crystal & measured & method & remark & net magnetic moment μ [Bohr magnetons per atom] \\
\hline
rhombohedral BiFeO3 & BiFeO3 (perovskite): saturation moment per atom 0.01 μB (in a saturating field, 5 K, weak ferromagnetism of canted antiferromagnet, epitaxial film, SQUID magnetometry) & optB86b-vdW & in its own antiferromagnetic order & 0.00 \\